First-principles data

h-BN (space group P63/mmc) / hybrid DFT (HSE06) / calculated bandgap: 5.54 eV; vs observed: band gap = 5.8 eV (hexagonal, 298 K)